First-principles data

crystal  case  method  remark  result
gas-phase reaction Hf(N(CH3)2)3Cp + Si(NH2)4 → Hf(N(CH3)2)3(NH2) + Si(NH2)3(cyclo[CHCHCHCHCH])  second reactant: a molecular model of an amino group; surface modeled: silicon nitride  PW6B95-D3(BJ)//ωB97X-D3(BJ)  not checked against measurements; the saddle lies below the separated products; another of the model's groups binds in the highest saddle, which may lie too low  activation enthalpy ΔH‡ at 298 K for the singlet pathway from isolated reactants 72.4 kJ mol⁻¹
the gas-phase protolysis Rh(CH3O)F5 + CH3OH → Rh(CH3O)2F4 + HF  -  PW6B95-D3(BJ)//ωB97X-D3(BJ)  the same calculation in ωB97M-V missed its lab check on activation energies; spin-contaminated; a ground state's spin is unsure  activation enthalpy ΔH‡ at 298 K (quartet pathway, relative to isolated reactants) -17.1 kJ mol⁻¹
reaction of WOF4 with SiHCl3 to form WO(SiCl3)F3 and HF in the gas phase  -  PW6B95-D3(BJ)//ωB97X-D3(BJ) (ωB97X-V for some structures)  not checked against measurements  activation enthalpy ΔH‡ at 298 K for the singlet pathway from isolated reactants 201.6 kJ mol⁻¹
gas-phase ligand exchange Ru(CH2CHCH2)2(1,5-cyclooctadiene) + Si2H6 → RuH(CH2CHCH2)(1,5-cyclooctadiene) + CH2CHCH2SiH2SiH3  cod: 1,5-cyclooctadiene  PW6B95-D3(BJ)//ωB97X-D3(BJ)  not checked against measurements  activation enthalpy ΔH‡ at 298 K for the singlet pathway from isolated reactants 101.9 kJ mol⁻¹
protolytic elimination of CH4 from SnH3(CH3) + H2 to form SnH4 in the gas phase  -  PW6B95-D3(BJ)//ωB97X-D3(BJ)  the same calculation in ωB97M-V missed its lab check on activation energies  activation enthalpy ΔH‡ at 298 K for the singlet pathway from isolated reactants 284.0 kJ mol⁻¹
protolytic elimination of HF from WO(CH3O)F3 + CH3OH to form WO(CH3O)2F2 in the gas phase  -  PW6B95-D3(BJ)//ωB97X-D3(BJ)  the same calculation in ωB97M-V missed its lab check on activation energies; the saddle lies below the separated products  activation enthalpy ΔH‡ at 298 K for the singlet pathway from isolated reactants -6.6 kJ mol⁻¹
gas-phase abstraction pathway from WOF4 + GeH3 to WOF3 + GeH3F  -  PBE0-D3(BJ)//ωB97X-D3(BJ)  the same calculation in ωB97M-V missed its lab check on activation energies; the saddle lies below the separated products; strong spin-orbit coupling is left out  ΔH‡(298 K) relative to separated reactants on the doublet surface 7.0 kJ mol⁻¹
gas-phase metathesis (C5H5)Ru(CO)₂(C₂H₅) + BCl3 → (C5H5)Ru(CO)₂Cl + BCl2CH2CH3  -  PBE0-D3(BJ)//ωB97X-D3(BJ)  not checked against measurements  activation enthalpy ΔH‡ at 298 K for the singlet pathway from isolated reactants 35.2 kJ mol⁻¹
the gas-phase ligand exchange TaF5 + GeH4 → TaHF4 + GeH3F  -  PW6B95-D3(BJ)//ωB97X-D3(BJ)  not checked against measurements; the saddle lies below the separated products  activation enthalpy ΔH‡ at 298 K for the singlet pathway from isolated reactants 91.2 kJ mol⁻¹
the gas-phase silylation V(N(CH3)2)4 + SiH4 → V(N(CH3)2)3(SiH3) + HN(CH3)2  -  r2SCAN-D4//ωB97X-D3(BJ)  not checked against measurements  ΔH‡(298 K) relative to separated reactants on the doublet surface 123.8 kJ mol⁻¹
gas-phase reaction of Rh(CH2CHCH2)(CO)2 with N2H4 giving the oxidative-addition product Rh(CH2CHCH2)(NH2)2(CO)2  -  PW6B95-D3(BJ)//ωB97X-D3(BJ)  the same calculation in ωB97M-V missed its lab check on activation energies; spin-contaminated  activation enthalpy ΔH‡ at 298 K for the singlet pathway from isolated reactants 194.2 kJ mol⁻¹
gas-phase protolysis Pt(MeCp)(CH3)3 + PH3 → Pt(MeCp)(CH3)2(PH2) + CH4  -  ωB97M-V//ωB97X-D3(BJ)  this method missed its lab check on activation energies  activation enthalpy ΔH‡ at 298 K for the singlet pathway from isolated reactants 169.8 kJ mol⁻¹